Calculated properties

amorphous In-Ga oxide (In:Ga = 1:1), Ga atom (neighbours O at 1.83, 1.85 and 1.86 Å; H at 1.64 Å; nearest metal In at 3.17 Å; 1.64 Å from the defect) at an O vacancy holding one H (charge -1; as H on metal; the missing O was bonded to 1 In and 2 Ga; nearest metals Ga at 1.7 Å, In at 2.0 Å, Ga at 3.0 Å, Ga at 3.5 Å and Ga at 3.5 Å); HSE06 ΔSCF on r²SCAN geometries (remark: not checked against measurements; a learned potential made the glass; it may ionize in a larger cell; metals trap two of the electrons, and in HSE06 such forms are almost never as stable as charge +1; includes a lasting rearrangement of the glass; without the cell's charged background, about 0.2 eV higher per unit of positive charge); core-level Ga 2p binding-energy shift (relative to its element's mean in the defect-free film) 0.69 eV
a-GaZnO (Ga:Zn = 1:5), O atom (bonded to 4 Zn; 3.80 Å from the defect) at interstitial H (charge +1; as a hydroxyl; nearest metals Zn at 2.4 Å, Zn at 2.4 Å, Zn at 2.5 Å, Zn at 2.6 Å and Zn at 2.8 Å); DFT (r2SCAN) (remark: such values missed their lab check; a learned potential made the glass; includes a lasting rearrangement of the glass); quadrupole coupling C_Q of ¹⁷O 2.04 MHz; field-gradient asymmetry η 0.42
the reaction HCOOH* → COOH* + H* on Ru(10-15) precovered with 2.2 tmm per nm², 1.35 nm² cell, tmm: trimethylenemethane; r²SCAN+rVV10//rev-vdW-DF2 (remark: the same calculation in rev-vdW-DF2 missed its lab check on clean surfaces' barriers; the layer has a lower arrangement that the search missed; the barrier may be too high, as the path starts above the reactants' lowest state; counts from the reactant's rearranged layer; the top may be too high, as its layer is in a higher form than the reactant's; the search may have missed a lower arrangement of the layer; any barrier to entering the layer is left out); energy of the transition state relative to the gas-phase reactant -0.94 eV
TiN(111), with a full layer of O in the places of the next N, and H on one O in three, band of the symmetric Ti-O stretch of O bonded to three Ti (the lower in wavenumber of 2 such; 7 modes per cell), 0.9 nm² cell; r²SCAN+rVV10 (remark: such values missed their lab check in r2SCAN+rVV10; an idealized termination); harmonic wavenumber (intensity-weighted mean) 538 cm-1; harmonic wavenumber with D in place of H 519 cm-1
zinc-blende GaAs, vacancy–H complex (Va_{As}–H_{i}), net spin 1 μB at charge +1 and 0 μB at charge 0; HISS (remark: one charge is never the lowest (negative U); one vibration describes it poorly; from an extrapolated curve; such barriers missed their lab check, and real ones can be far lower); Marcus capture barrier (hole capture at charge 0) 0.01 eV
rs-Al0.75Sc0.25N doped with 2.08 cation% Ca and 2.08 anion% O, stress-free, one quasi-random Al35Sc12CaN47O cell; r²SCAN+rVV10 (remark: not checked against measurements); lattice constant a 4.188 Å
N on Si's site with added H near the interface of Si3N4 on Si(001), 4.3 Å into the Si from interface 1; hybrid DFT (HSE06) (remark: one site in one model; this method missed its lab check); isotropic Si-29 hyperfine coupling of the atom with the most spin (charge state +1) -154.7 MHz
β-Ga2O3 (space group C2/m), Mg–vacancy complex (Mg_{Ga}–Va_{Ga}), on the Ga site with 4 O neighbours at a mean 1.84 Å and the Ga site with 4 O neighbours at a mean 1.84 Å, net spin 2 μB at charge +2 and 1 μB at charge +1; HSE06 + one-dimensional multiphonon theory (remark: the same atoms are lower as another defect; the host also self-traps holes; from an extrapolated curve; the repulsion is overstated; such values missed their lab check badly, and real capture can be far faster); direct multiphonon capture cross-section at 300 K (hole capture at charge +1) 1.9e-21 cm²; direct multiphonon capture cross-section at 150 K (hole capture at charge +1) 2.8e-23 cm²; direct multiphonon capture cross-section at 450 K (hole capture at charge +1) 1.5e-20 cm²; direct multiphonon capture coefficient at 300 K (hole capture at charge +1) 1.1e-14 cm³/s; activation energy of the capture cross-section near 300 K (hole capture at charge +1) 0.14 eV
fluorinated TiO2 anatase (001) carrying 4.7 atop F per square nanometre, after each of 0.8 O per square nanometre was replaced by 2 F, reaction O(surface) + 2 HF(g) → 2 F(surface) + H2O(g), 1.28 nm² cell; rev-vdW-DF2//r²SCAN+rVV10 (remark: not checked against measurements; a rebuilt layer, which a real surface needn't reach); mean reaction energy (from zero up to this coverage) -1.29 eV
Rh(Me-amd)(CO)2(ads) → Rh(CH3NC(CH3)NCH2)(CO)2(ads) + H(ads) on the Rh(111) surface precovered with 11.4 Al atoms per nm², 1.57 nm² cell, Me-amd: N,N'-dimethylacetamidinate; rev-vdW-DF2 (remark: this method missed its lab check on clean surfaces' barriers; the layer has a lower arrangement that the search missed; the surface itself rearranges; the search may have missed a lower arrangement of the layer); energy of the transition state relative to the gas-phase reactant -2.77 eV
single Mn adatom on 3% biaxially tensile-strained Ta(110); RPBE (remark: the same calculation in r2SCAN+rVV10 missed its lab check on metal adatoms); adsorption energy from the free atom (negative if bound) -3.005 eV
Ge(110):H with one H on every top-layer Ge atom, plus 8.8 adsorbed H per nm², removal of one surface atom as GeH3(g), 1.36 nm² cell; r²SCAN+rVV10 (remark: not checked against measurements; a rebuilt layer, which a real surface needn't reach; an upper bound); removal energy (at the easiest site found, with any ligands taken from the surface) 2.61 eV
Mn substituting for Si at the coincidence interface of tetragonal MoSi2(110) with N-terminated TiN(111), one solute atom per 0.71 nm², matched at 4:9 surface cells, rotated by 0.1°, TiN strained by 0.9% and 0.6%; DFT (r2SCAN) (remark: this method missed its lab check; an idealized interface, with no sites tried inside the TiN; the host has moments that may be an artifact; the fracture surfaces are metastable); Rice-Wang change in the work of separation per solute atom (negative if embrittling) (solute on the TiN fracture surface) -0.68 eV; change in the work of separation per area (solute on the TiN fracture surface) -0.15 J/m²
vapor-phase ligand metathesis of MoH2(O)Cl2 with AlH3 giving MoH3(O)Cl and AlH2Cl; CCSD(T)//ωB97X-D3(BJ) (remark: not checked against measurements); reaction enthalpy at 298 K -77.9 kJ/mol
W(110) (clean surface), C atom (bonded to H and 2 C, and to W of the surface; one of 2 alike) of intact adsorbed benzotriazole, coverage 0.88 per nm²; r²SCAN+rVV10; bond length C-H 1.08 Å; shortest bond length C-C 1.44 Å; longest bond length C-C 1.47 Å; bond length C-W (to the surface) 2.23 Å; height above the adsorbate-free surface's top heavy atom 2.2 Å
bare MgO(100) surface, one impact of a neutral 25 eV Ar atom, incident along the normal, aimed at a point 0.1 Å from the highest atom, which is O, on a line that passes 0.09 Å from O at the top and 0.10 Å from Mg 2.1 Å below the top, slab at 0 K, depths below the host's highest atom, negative above it; r²SCAN molecular dynamics (remark: one trajectory, not a mean); depth of the projectile (at 1.2 fs) -3.52 Å; depth of the projectile (at 7.1 fs) -2.87 Å; depth of the projectile (at 13.1 fs) -2.22 Å; depth of the projectile (at 19.4 fs) -1.58 Å; depth of the projectile (at 22.4 fs) -1.33 Å; depth of the projectile (at 30 fs) -0.90 Å
the reaction CoH(PF3)4* → Co(PF3)4* + H* on Co/Si-terminated CoSi(100) precovered with 2.6 N(CH3)2 per nm², 1.56 nm² cell; harmonic transition-state theory on optB88-vdW//rev-vdW-DF2 (remark: the same calculation in rev-vdW-DF2 missed its lab check on clean surfaces' barriers; it may split as it lands; may be too fast, as any rise to the separated fragments isn't counted); log10 of the forward rate constant in s⁻¹ (200 °C) 10.9; log10 of the forward rate constant in s⁻¹ (300 °C) 11.3; log10 of the forward rate constant in s⁻¹ (400 °C) 11.6
reaction of [Sb(OH)6]⁻ with C6H8O7 in water to give [Sb(C6H5O7)(OH)3]⁻ and 3 H2O, ligand, in any protonation state: citrate; ωB97M-V/SMD//B3LYP-D4 with no outer waters (remark: not checked against measurements, and ωB97M-V/SMD's mean absolute error on binding constants is 9.3 log units); log10 of the equilibrium constant at 25 °C 10.9; standard Gibbs energy of reaction at 25 °C -62.0 kJ/mol
amorphous LaAlO3, reaction La-O + H2 → La-H + H-O of one molecule with one La-O bond, at one 2.64 Å bond picked as typical, with the attacked La bonded to 7 O, and the leaving O to 2 Al and 1 La at angles of 92° and 113° to the bond; r²SCAN on r²SCAN+rVV10 geometries (remark: the same calculation in r2SCAN+rVV10 missed its lab check on reaction energies; a learned potential made the glass; other bonds change too; the search is unsure in glasses with a metal; the attacked bond doesn't fully break); reaction energy (from the free gas and the empty glass, negative if favourable) 1.56 eV
Cu (space group Fm-3m), Zn-Cl complex formed by replacing two Cu atoms with one Zn and one Cl, 108-site supercell; RPBE on rescaled r²SCAN geometries (remark: the same calculation in r2SCAN missed its lab check on indium's pairs in Cu and Ag); binding energy (of the most stable configuration found, positive if they attract) 0.021 eV
aqueous-phase scission of the silicon–germanium bond in Si(OH)3-Ge(SiH3)3 (a molecular model for SiGe) by HF, 3 further explicit waters, etchant at 1 mol/L, associative path; ωB97M-V/C-PCM//B3LYP-D4 (remark: this method missed its lab check); Gibbs energy of the reactant complex relative to the separated reactants (25 °C) 25.7 kJ/mol; Gibbs energy of the first transition state relative to the separated reactants (Si-F forms, 25 °C) 65.5 kJ/mol; Gibbs energy of the first intermediate relative to the separated reactants (adduct, 25 °C) 43.1 kJ/mol; Gibbs energy of the second transition state relative to the separated reactants (Si-Ge breaks, 25 °C) 53.4 kJ/mol; Gibbs energy of the second intermediate relative to the separated reactants (with the bond broken and a new group on the center, 25 °C) 29.7 kJ/mol; Gibbs energy of the third transition state relative to the separated reactants (H transfer, 25 °C) 26.2 kJ/mol
amorphous 1:1:4 indium-gallium-zinc oxide, Zn atom (bonded to 4 O; to 5 O without the defect; 2.54 Å from the defect) at interstitial H (charge +1; as a hydroxyl; nearest metals Zn at 2.3 Å, Ga at 2.4 Å, Zn at 2.5 Å, Ga at 2.6 Å and Zn at 3.1 Å); HSE06 on r²SCAN geometries (remark: such values missed their lab check; a learned potential made the glass; includes a lasting rearrangement of the glass); quadrupole coupling C_Q of ⁶⁷Zn 19.3 MHz
fluorinated bixbyite In2O3(111), with 3.4 F per nm², reaction In(N2H4)2* + 3 F* → In vacancy + InF3(N2H4)2(g) at a top In atom (originally bonded to 3 O and 3 F), 1.78 nm² cell; ωB97M-V//r²SCAN+rVV10 (remark: not checked against measurements; a state may be metastable); desorption energy of the etch product 4.45 eV
(0001) face of AlN with three quarters of its outermost aluminum atoms bound to OH and the remainder to H2O, surface O atom (bonded to 2 H and Al; donating an H bond to Cl, donating an H bond to O; level with the adsorbate-free surface's top heavy atom) beside reacted HCl (split into Cl (with no bond to the surface) and H (on O)), coverage 1.00 per nm²; r²SCAN+rVV10 (remark: the slab has an unscreened polarization field; the surface is metastable, as it has a lower form; other products may be lower); shortest bond length O-H 1.02 Å; longest bond length O-H 1.03 Å; bond length O-Al 1.82 Å; hydrogen-bond length from H to its acceptor (donated to O) 1.55 Å; hydrogen-bond length from H to its acceptor (donated to Cl) 1.90 Å